Computed values

At the r²SCAN level, rhombohedral Pd3Sr2Ge (space group R-3m) shows a modulus of rigidity (G) of 24.7 GPa, an elastic modulus (E) of 67.6 GPa, a Poisson ratio of 0.37, a ρ_calc of 7.71 g cm⁻³, a bulk modulus of elasticity of 83.8 GPa and a universal anisotropy factor A_U of 1.9.
At the r2SCAN+rVV10 level, tetragonal TlCs4Br5 (space group I4) shows a modulus of rigidity (G) of 5.3 GPa, an elastic modulus (E) of 14.2 GPa, a Poisson ratio of 0.33, a ρ_calc of 4.21 g cm⁻³, a bulk modulus of elasticity of 14.1 GPa and a universal anisotropy factor A_U of 7.0.
At the r2SCAN+rVV10 level, tetragonal La4As3Se (space group I4/mmm) shows a mean net atomic charge of La from Bader analysis of 1.65 e, a mean net atomic charge of As from Bader analysis of -1.73 e and a mean net atomic charge of Se from Bader analysis of -1.41 e.
At the r²SCAN level, Ni4Ir2GaSi (space group P-4m2) shows an average volume of nickel atoms by Bader partitioning of 10.3 Å³, an average volume of iridium atoms by Bader partitioning of 17.6 Å³, an average volume of gallium atoms by Bader partitioning of 10.8 Å³ and an average volume of silicon atoms by Bader partitioning of 9.1 Å³.
At the r²SCAN level, tetragonal ordered Hf0.5Zr0.5Zn (space group P4/mmm) shows a (ρλ)_max (worst transport axis) of 50.7 ×10⁻¹⁶ Ω m².
At the r2SCAN+rVV10 level, monoclinic Ca2AsCl (space group C2/c) shows a d_NN(Ca–As) of 2.86 Å and a d_NN(Ca–Cl) of 2.97 Å.
At the r2SCAN+U level, FrMn4O8 (space group C2/m) shows a net spin moment of 0.08 Bohr magnetons per atom.
At the HSE06 level, KLiTcBr6 (space group P-31c) shows a computed direct band gap of 2.87 eV.
At the r²SCAN level, monoclinic Pt3RhTa (space group C2/c) shows a 5d orbital population per Ta atom (occupied states) of 3.8, an occupied Ta 5d band center relative to the Fermi level of -3.56 eV, a 4d orbital population per Rh atom (occupied states) of 8.3, an occupied Rh 4d band center relative to the Fermi level of -2.76 eV, a 5d orbital population per Pt atom (occupied states) of 8.9 and an occupied Pt 5d band center relative to the Fermi level of -3.83 eV.
According to r²SCAN, ZrCo2B2 (space group P21/m) has a mean net atomic charge of Zr from Bader analysis of 1.79 e, a mean net atomic charge of Co from Bader analysis of -0.31 e and a mean net atomic charge of B from Bader analysis of -0.59 e.
According to r2SCAN+U shifted to the HSE06 gap, monoclinic MnSrO4 (space group P21/c) has a static index of refraction (electronic only) of 2.15, an electronic part of the relative permittivity (ε_el) of 4.60, an optical constant n at 589 nm of 2.52, a Δn (long-wavelength limit) of 0.174, a birefringence value (Δn) at λ = 589 nm of 0.459 and a direct-transition absorption onset at α = 1 × 10⁴ cm⁻¹ of 1.77 eV.
According to r²SCAN, tetragonal AlGa3Zn4Y2 (space group P-4m2) has a plasma frequency of 4.70 eV, an rms Fermi velocity ⟨v_F²⟩^(1/2) of 8.05 ×10⁵ m/s, a ρ_0λ product of 19.2 ×10⁻¹⁶ Ω m², a minimum plasma frequency of 3.78 eV, a maximum Drude plasma frequency of 5.10 eV and a resistivity–mean free path product along the best axis of 17.3 ×10⁻¹⁶ Ω m².
According to r2SCAN+rVV10, C9H7FO4 (space group P-1) has an electron density-of-states effective mass of 6.2 m0, a conduction-band effective DOS at 300 K of 3.9e+20 cm⁻³, an energy offset of the second conduction band from the first of 0.17 eV, a hole eff. mass of 10 m0, a hole density-of-states effective mass of 11 m0 and an effective density of states in the valence band at 300 K of 9.5e+20 cm⁻³.
At the r²SCAN level, monoclinic YTb2SmN4 (space group P2/m) shows an enthalpy of formation of -1.89 eV atom⁻¹.
According to r²SCAN, orthorhombic ordered SrIn0.5Ga1.5 (space group Fmmm) has an Im ε_inter at ħω = 3 eV of 15 and an Im ε_inter at ħω = 5 eV of 5.7.
According to r²SCAN, cubic AlRuCoV (space group F-43m) has a mean net atomic charge of V from Bader analysis of 1.12 e, a mean net atomic charge of Co from Bader analysis of -0.85 e, a mean net atomic charge of Ru from Bader analysis of -2.18 e and a mean net atomic charge of Al from Bader analysis of 1.92 e.
At the r²SCAN level, hexagonal CoW (space group P63/mmc) shows an enthalpy of formation of 0.14 eV atom⁻¹.
At the r²SCAN level, trigonal Rb2Ge4O7 (space group P-3m1) shows an energy separation between the two highest valence bands of 0.31 eV.
At the r2SCAN+rVV10 level, orthorhombic Na5OI2Br (space group Immm) shows an electron density-of-states effective mass of 0.34 m0, a conduction-band effective DOS at 300 K of 4.9e+18 cm⁻³, an energy offset of the second conduction band from the first of 2.39 eV, a hole eff. mass of 6.7 m0, a hole density-of-states effective mass of 6.6 m0 and an effective density of states in the valence band at 300 K of 4.2e+20 cm⁻³.
At the r²SCAN level, orthorhombic BaTeO3 (space group Pnma) shows a m_e* along a of 1.5 m0, a b-axis electron effective mass of 1.6 m0 and an electron effective mass along [001] of 5.1 m0.
According to r2SCAN+rVV10, Cs2PaPuS4 (space group P2/m) has a d_NN(Pa–S) of 2.74 Å, a d_NN(Pu–S) of 2.84 Å and a d_NN(Cs–S) of 3.43 Å.
At the r²SCAN level, hexagonal Ga3IrSc3Ge2 (space group P-62m) shows a 400–700 nm absorption cross section per volume of a sphere in water in the small-particle limit of 8.5 μm²/μm³ and a 700–1350 nm absorption cross section per volume of a sphere in water in the small-particle limit of 3.2 μm²/μm³.
At the r²SCAN level, orthorhombic AlTlSiO4 (space group Pnma) shows a 6s orbital population per Tl atom (occupied states) of 1.8, an occupied Tl 6s band centre relative to the VBM of -2.34 eV, a 6p orbital population per Tl atom (occupied states) of 0.5, an occupied Tl 6p band centre relative to the VBM of -2.11 eV, a 3p orbital population per Al atom (occupied states) of 0.7 and an occupied Al 3p band centre relative to the VBM of -3.68 eV.
At the r²SCAN level, Sr2AgZnF8 (space group P-1) shows a net spin moment of 0.08 Bohr magnetons per atom.